spinel MgTi2O4, at 5 GPa | GFN1-xTB (tight binding) | mean atomic volume 8.9 A^3/atom
Ba3ZnP2S (P4/mmm), at 0.5 GPa | DFT-PBE | mean atomic volume 33.5 A^3/atom